First-principles data

r2SCAN meta-GGA gives a disordered solid solution of Sc0.5Y1.5Si2O7 (C2/m) an E_form of -3.48 eV atom⁻¹.
HSE06 hybrid DFT gives a Zr substitutional on La (Zr_La) in orthorhombic lanthanum yttrium oxide (remark: further charges may be stable) an ε(−/+) − Ev of 4.94 eV, an Ec − ε(−/+) of 1.39 eV, an ε(2−/−) − Ev of 5.21 eV, an Ec − ε(2−/−) of 1.12 eV, an ε(3−/2−) − Ev of 5.46 eV and an Ec − ε(3−/2−) of 0.88 eV.
r2SCAN meta-GGA gives the (010) surface of CuNbO3F (P-1) (outermost layer O, subsurface Cu, from the bulk band edges) an ionization potential of 7.35 eV.
r²SCAN with HSE06 band edges gives yttrium scandium nitride (YSc2N3) (P-3m1) a p-type pinning level above the valence band edge of -0.11 eV and an n-type doping limit (E_CBM − EF) of -2.21 eV.
r²SCAN+U gives calcite-type iron borate (R-3c) an E_form of -2.19 eV atom⁻¹.
r²SCAN with HSE06 band edges predicts that La on Ca's site in CaAl2O4 (P21/c) (site 4e at 0.0 0.21 0.13, in the growth that favours it most) (remark: further charges may be stable) has an E_form (EF at midgap) of -1.16 eV.
r²SCAN with HSE06 band edges gives an Al substitutional on Ge (Al_Ge) in ilmenite-type magnesium metagermanate (R-3) (remark: further charges may be stable) a spectral width of the emission at T = 300 K (e⁻ capture, initial q = 0) of 0.77 eV.
r²SCAN with HSE06 band edges gives a F substitutional on O (F_O) in Bi2Si3O9 (P63/m) (site 12i at 0.08 0.66 0.61, in the growth that favours it most) (remark: further charges may be stable) an E_form (EF at midgap) of 0.70 eV.
HSE06 hybrid DFT predicts that migration of the Ga interstitial in rhombohedral LAO (R-3c) (3+ charge state) has a migration energy (Em) parallel to [1 2 -1] of 0.28 eV.
r2SCAN meta-GGA predicts that the (101) surface of chalcopyrite BeGeAs2 (outermost layer half a layer of As, subsurface Be) has an unoccupied surface-state position below the conduction band edge of 0.34 eV and an azimuthally averaged tensile surface stress of 2.7 N/m.
r²SCAN+rVV10 with HSE06 band edges gives a Zr substitutional on Ac (Zr_Ac) in AcCl3 (actinium chloride) (P63/m) a spectral width of the emission at T = 300 K (h⁺ capture, initial q = 0) of 0.50 eV.
r2SCAN meta-GGA gives the (101) surface of Ta2AuAl (I4/mmm) (ending in half a plane of Au over Ta) a vacuum work function of 4.23 eV.